Calculated properties

Crystal	Case	Functional	Remark	Initial-state O 1s binding-energy shift (relative to its element's mean in the defect-free film) [eV]	Initial-state O 1s binding-energy shift (relative to the same atom without the defect) [eV]
amorphous InGaZnO4 of low density (5.53 g/cm³)	O atom (bonded to 1 Ga and 3 Zn; 4.00 Å from the defect) at interstitial H (charge +1; as a hydroxyl; nearest metals Zn at 2.4 Å, Zn at 2.4 Å, Zn at 2.4 Å, Ga at 2.4 Å and In at 2.7 Å)	r²SCAN	not checked against measurements; a learned potential made the glass; without the cell's charged background, about 0.2 eV higher per unit of positive charge; with the core hole its sign may differ	0.43	0.07